Computed values

Compound & Space group & Theory & Remark & Energy relative to the composition-weighted average of Pb$_{4}$MgS$_{5}$ and Pb$_{4}$MgSe$_{5}$ in their I4 forms [meV/atom] \\
\hline
Pb$_{4}$MgSe$_{4}$S & I4 & HSE & doubtful: it includes the strain energy of another functional's geometry & -3.848 \\